LAK on r2SCAN geometries predicts that a Ga atom (neighbours O at 1.78, 1.84, 1.84 and 1.95 Å; nearest metal Zn at 2.95 Å; 4.88 Å from the defect) at an O vacancy (charge +1; the missing O was bonded to 1 In and 2 Ga; nearest metals Ga at 1.8 Å, Ga at 1.9 Å, In at 2.7 Å, Zn at 3.4 Å and In at 3.5 Å) in non-crystalline In–Ga–Zn oxide with [In]:[Ga]:[Zn] = 1:3:2 (remark: a learned potential made the glass; this form is never the stable one in HSE06) has an atomic s spin population ρs in the PAW sphere of 0.001 electrons, a p-electron spin moment of the atom within its PAW sphere of 0.003 electrons and a d-projected spin population within the atomic PAW sphere of 0.002 electrons.

LAK on r2SCAN geometries gives a Zn atom (neighbours O at 1.89, 1.95 and 2.00 Å; H at 1.67 Å; nearest metal Zn at 3.01 Å; 1.67 Å from the defect) at an O vacancy holding one H (charge 0; as H on metal; the missing O was bonded to 1 In, 2 Ga and 1 Zn; nearest metals Ga at 1.7 Å, Ga at 1.9 Å, Zn at 1.9 Å, In at 2.6 Å and Ga at 3.2 Å) in non-crystalline In–Ga–Zn oxide with [In]:[Ga]:[Zn] = 1:3:6 (remark: a learned potential made the glass; this form is never the stable one in HSE06) an atomic s spin population ρs in the PAW sphere of 0.008 electrons, a p-electron spin moment of the atom within its PAW sphere of 0.013 electrons and a d-projected spin population within the atomic PAW sphere of 0.014 electrons.

LAK on r2SCAN geometries predicts that an In atom (neighbours O at 2.11, 2.11 and 2.14 Å; nearest metal Zn at 3.33 Å; 2.36 Å from the defect) with the most spin in its sphere at an O vacancy (charge +1; the missing O was bonded to 1 In, 1 Ga and 2 Zn; nearest metals Zn at 2.1 Å, Ga at 2.2 Å, In at 2.4 Å, Zn at 2.9 Å and Zn at 2.9 Å) in underdense amorphous InGaZnO4 of density 4.75 g/cm³ (remark: a learned potential made the glass; this form is never the stable one in HSE06) has an atomic s spin population ρs in the PAW sphere of 0.221 electrons, a p-electron spin moment of the atom within its PAW sphere of 0.099 electrons and a d-projected spin population within the atomic PAW sphere of -0.007 electrons.

LAK on r2SCAN geometries predicts that an O atom (neighbours Ga at 1.91 Å (which has 5 O), Ga at 1.93 Å (4 O), Ga at 1.94 Å (3 O); 2.9 Å from the defect) at an O vacancy holding one H (charge 0; as H on metal; the missing O was bonded to 3 Ga; nearest metals Ga at 1.7 Å, Ga at 2.0 Å, Ga at 2.2 Å, Ga at 3.0 Å and Ga at 3.4 Å) in am-Ga2O3 (remark: a learned potential made the glass; this form is never the stable one in HSE06) has an atomic s spin population ρs in the PAW sphere of 0.011 electrons and a p-electron spin moment of the atom within its PAW sphere of 0.046 electrons.

r²SCAN predicts that an O atom (neighbours Zn at 1.95 Å (which has 4 O), Zn at 1.98 Å (4 O), Zn at 2.02 Å (4 O), Zn at 2.03 Å (4 O); 2.31 Å from the defect) at interstitial H (charge 0; as H on metal; nearest metals Zn at 1.7 Å, Zn at 1.7 Å, Zn at 2.4 Å, Zn at 2.7 Å and Zn at 2.8 Å) in In-Zn-O in the amorphous phase (In:Zn at. ratio 1:5) (remark: a learned potential made the glass; this form is never the stable one in HSE06) has an atomic s spin population ρs in the PAW sphere of 0.006 electrons and a p-electron spin moment of the atom within its PAW sphere of 0.142 electrons.

HSE06 on r2SCAN geometries predicts that a Zn atom (neighbours O at 1.91, 1.95, 1.97 and 2.06 Å; H at 1.76 Å; nearest metal Ga at 3.08 Å; 1.76 Å from the defect) at interstitial H (charge 0; as H on metal; nearest metals Zn at 1.7 Å, Zn at 1.8 Å, Ga at 3.1 Å, Ga at 3.2 Å and Zn at 3.7 Å) in non-crystalline In–Ga–Zn oxide with [In]:[Ga]:[Zn] = 1:1:4 (remark: a learned potential made the glass; the structure isn't a minimum in HSE06; this form is never the stable one in HSE06) has an atomic s spin population ρs in the PAW sphere of -0.016 electrons, a p-electron spin moment of the atom within its PAW sphere of -0.008 electrons and a d-projected spin population within the atomic PAW sphere of 0.082 electrons.

r²SCAN predicts that an O atom (neighbours Ga at 1.84 Å (which has 3 O), Zn at 1.87 Å (4 O), Ga at 1.94 Å (5 O); 2.63 Å from the defect) at an O vacancy (charge +1; the missing O was bonded to 2 Ga and 1 Zn; nearest metals Ga at 1.6 Å, Zn at 2.0 Å, Ga at 2.5 Å, Ga at 2.8 Å and Ga at 3.2 Å) in amorphous Ga-Zn oxide (Ga:Zn = 5:1) (remark: a learned potential made the glass; this form is never the stable one in HSE06) has an atomic s spin population ρs in the PAW sphere of 0.008 electrons and a p-electron spin moment of the atom within its PAW sphere of 0.045 electrons.

LAK on r2SCAN geometries predicts that an O atom (neighbours Zn at 1.91 Å (which has 3 O), Zn at 2.01 Å (4 O), Zn at 2.05 Å (4 O), Zn at 2.08 Å (4 O); 3.82 Å from the defect) at an O vacancy holding one H (charge 0; as H on metal; the missing O was bonded to 5 Zn; nearest metals Zn at 2.0 Å, Zn at 2.2 Å, Zn at 2.2 Å, Zn at 2.4 Å and Zn at 2.4 Å) in amorphous Ga-Zn oxide (Ga:Zn = 1:5) (remark: a learned potential made the glass; it may ionize in a larger cell; this form is never the stable one in HSE06) has an atomic s spin population ρs in the PAW sphere of 0.005 electrons and a p-electron spin moment of the atom within its PAW sphere of 0.054 electrons.

HSE06 on r2SCAN geometries gives an In atom (neighbours O at 2.10, 2.11, 2.19, 2.19 and 2.21 Å; nearest metal Ga at 2.88 Å; 2.4 Å from the defect) at an O vacancy holding one H (charge 0; as H on metal; the missing O was bonded to 3 In and 1 Ga; nearest metals Ga at 2.2 Å, In at 2.4 Å, In at 2.5 Å, In at 2.6 Å and Zn at 3.1 Å) in non-crystalline In–Ga–Zn oxide with [In]:[Ga]:[Zn] = 1:2:1 (remark: a learned potential made the glass; it may ionize in a larger cell; this form is never the stable one in HSE06) an atomic s spin population ρs in the PAW sphere of 0.008 electrons, a p-electron spin moment of the atom within its PAW sphere of 0.001 electrons and a d-projected spin population within the atomic PAW sphere of 0.001 electrons.

HSE06 on r2SCAN geometries predicts that an In atom (neighbours O at 2.09, 2.10, 2.12, 2.18 and 2.36 Å; nearest metal Ga at 2.89 Å; 5.04 Å from the defect) at an O vacancy (charge +1; the missing O was bonded to 2 In and 1 Ga; nearest metals Ga at 1.9 Å, In at 2.0 Å, In at 2.7 Å, In at 3.3 Å and In at 3.5 Å) in In-Ga-O in the amorphous phase (In:Ga at. ratio 2:1) (remark: a learned potential made the glass; it may ionize in a larger cell; this form is never the stable one in HSE06) has an atomic s spin population ρs in the PAW sphere of 0.006 electrons, a p-electron spin moment of the atom within its PAW sphere of 0.003 electrons and a d-projected spin population within the atomic PAW sphere of 0.001 electrons.

r²SCAN gives a Ga atom (neighbours O at 1.85, 1.89 and 1.90 Å; H at 1.66 Å; nearest metal Ga at 2.75 Å; 1.66 Å from the defect) at an O vacancy holding one H (charge 0; as H on metal; the missing O was bonded to 3 Ga; nearest metals Ga at 1.8 Å, Ga at 1.9 Å, Ga at 2.2 Å, Ga at 3.3 Å and In at 3.9 Å) in In-Ga-O in the amorphous phase (In:Ga at. ratio 1:5) (remark: a learned potential made the glass; the structure isn't a minimum in HSE06; this form is never the stable one in HSE06) an atomic s spin population ρs in the PAW sphere of 0.012 electrons, a p-electron spin moment of the atom within its PAW sphere of 0.017 electrons and a d-projected spin population within the atomic PAW sphere of 0.009 electrons.

HSE06 on r2SCAN geometries gives a Zn atom (neighbours O at 1.91, 1.97, 1.97 and 2.06 Å; H at 1.80 Å; nearest metal Ga at 2.93 Å; 1.8 Å from the defect) at interstitial H (charge 0; as H on metal; nearest metals Zn at 1.8 Å, Zn at 1.9 Å, In at 2.0 Å, Zn at 2.4 Å and Ga at 3.2 Å) in non-crystalline In–Ga–Zn oxide with [In]:[Ga]:[Zn] = 2:1:1 (remark: a learned potential made the glass; this form is never the stable one in HSE06) an atomic s spin population ρs in the PAW sphere of -0.007 electrons, a p-electron spin moment of the atom within its PAW sphere of -0.007 electrons and a d-projected spin population within the atomic PAW sphere of 0.056 electrons.

HSE06 on r2SCAN geometries gives an H atom (neighbours Ga at 1.70 Å (which has 4 O), Zn at 1.81 Å (3 O); nearest O at 2.53 and 2.58 Å) at an O vacancy holding one H (charge 0; as H on metal; the missing O was bonded to 2 Ga and 1 Zn; nearest metals Ga at 1.8 Å, Ga at 2.0 Å, Zn at 2.1 Å, Ga at 2.9 Å and Ga at 3.6 Å) in non-crystalline In–Ga–Zn oxide with [In]:[Ga]:[Zn] = 1:4:1 (remark: a learned potential made the glass; it may ionize in a larger cell; this form is never the stable one in HSE06) an atomic s spin population ρs in the PAW sphere of 0.025 electrons.

r²SCAN gives a Ga atom (neighbours O at 1.83, 1.84 and 1.91 Å; nearest metal Zn at 3.12 Å; 1.85 Å from the defect) with the most spin in its sphere at an O vacancy (charge +1; the missing O was bonded to 2 Ga and 1 Zn; nearest metals Ga at 1.8 Å, Zn at 2.0 Å, In at 2.5 Å, Ga at 3.0 Å and Zn at 3.2 Å) in amorphous In-Ga-Zn oxide (In:Ga:Zn = 2:3:1) (remark: a learned potential made the glass; it may ionize in a larger cell; this form is never the stable one in HSE06) an atomic s spin population ρs in the PAW sphere of 0.107 electrons, a p-electron spin moment of the atom within its PAW sphere of 0.092 electrons and a d-projected spin population within the atomic PAW sphere of 0.006 electrons.

r²SCAN predicts that an In atom (neighbours O at 2.12, 2.17, 2.18, 2.18, 2.24 and 2.24 Å; nearest metal Zn at 2.88 Å; 3.36 Å from the defect) at interstitial H (charge 0; as H on metal; nearest metals Zn at 1.7 Å, In at 2.5 Å, Zn at 3.1 Å, In at 3.1 Å and In at 3.3 Å) in non-crystalline In–Ga–Zn oxide with [In]:[Ga]:[Zn] = 5:1:6 (remark: a learned potential made the glass; the structure isn't a minimum in HSE06; this form is never the stable one in HSE06) has an atomic s spin population ρs in the PAW sphere of -0.002 electrons, a p-electron spin moment of the atom within its PAW sphere of -0.002 electrons and a d-projected spin population within the atomic PAW sphere of 0.000 electrons.

r²SCAN gives a Zn atom (neighbours O at 1.89, 1.93, 1.97 and 2.03 Å; nearest metal Zn at 2.96 Å; 5.11 Å from the defect) at an O vacancy holding one H (charge 0; as H on metal; the missing O was bonded to 2 Ga and 1 Zn; nearest metals Ga at 1.9 Å, Ga at 1.9 Å, Zn at 2.0 Å, Ga at 3.6 Å and Ga at 3.6 Å) in Ga-Zn-O in the amorphous phase (Ga:Zn at. ratio 1:1) (remark: a learned potential made the glass; it may ionize in a larger cell; this form is never the stable one in HSE06) an atomic s spin population ρs in the PAW sphere of 0.004 electrons, a p-electron spin moment of the atom within its PAW sphere of 0.004 electrons and a d-projected spin population within the atomic PAW sphere of 0.004 electrons.